DFT results

cubic HfCr₄Al (F4̄3m) was studied in r2SCAN, where its mean spins with what they induce (Cr) equals 2.53 μB. NiFe5O8 (C2/m) was studied in r2SCAN+U shifted to the HSE06 gap, where its refractive index at 589 nm (at 19° from a) equals 2.29, its refractive index at 589 nm (at 54° from c) equals 2.53 and its refractive index at 589 nm (along b) equals 2.54. monoclinic CsNaLiSb (P2₁/m) was studied in r2SCAN+rVV10, where its electron mass (at 13° from [101]) equals 0.18 m_e, its electron mass (at 7° from [10−1]) equals 0.24 m_e and its electron mass (along b) equals 0.29 m_e. Mg3ZnSn2 (Ibam) was studied in r2SCAN, where its colour CIELAB (L*) equals 86, its colour CIELAB (a*) equals -4, its colour CIELAB (b*) equals -3 and its colour CIELAB (C*) equals 5. Within r2SCAN+U, tetragonal Mg₆CrVO₈ (P4/mmm) is found to have a site moments (Cr) of 3.22 μB and a site moments (V) of -2.19 μB. Within r2SCAN+rVV10, monoclinic Ca₅SnBr₁₂ (C2/m) is found to have an electron mass (along a) of 1.2 m_e, an electron mass (along b) of 1.2 m_e and an electron mass (normal to the ab plane) of 10 m_e. rhombohedral Ba₆AuIn (R3̄) was studied in r2SCAN, where its nearest neighbours (Ba–Au) equals 3.29 Å and its nearest neighbours (Ba–In) equals 3.50 Å. Within r2SCAN, Sr2AgIn (P21/m) is found to have an elastic constant (C46) of 2.2 GPa.